With HSE06 hybrid DFT, we obtain for an O vacancy with added NH near the interface of HfO2 on Si(001) (0.3 Å into the amorphous HfO2 from interface 1, the upper (001) face of Si against HfO2) (remark: one site in one model; the defect moves or rebonds away from this site; a nearby site is lower; the passivant doesn't stay bonded at the defect; includes a wider rearrangement of the stack; its depth differs with its charge; not checked against measurements) an energy of the passivation reaction with N$_{2}$ and H$_{2}$ molecules as atom reservoirs, Fermi level at the mid-gap of Si, exothermic < 0 of -3.08 eV and a ΔE$_{pass}$ for NH$_{3}$ → H$_{2}$ passivation (exothermic < 0), E$_{F}$ at midgap of Si of -1.97 eV. With HISS, we obtain for a regular Si-Si bond with added NH near the interface of SiO2 on Si0.5Ge0.5(001) strained to Si (1.6 Å from interface 1 on the Si$_{0.5}$Ge$_{0.5}$ side) (remark: one site in one model; a lower structure may be missing; not checked against measurements) a passivation energy with atoms taken from or released to N$_{2}$ and H$_{2}$ molecules, E$_{F}$ at mid-gap of Si$_{0.5}$Ge$_{0.5}$ (negative exothermic) of -1.45 eV and a passivation reaction energy (negative if exothermic) from NH3, releasing H2 (Fermi level at mid-gap of Si0.5Ge0.5) of -0.23 eV.